Computed values

| compound | space group | theory | mean atomic volume [Å^3/atom] |
|---|---|---|---|
| Ta₂Si | #189 | r²SCAN | 16 |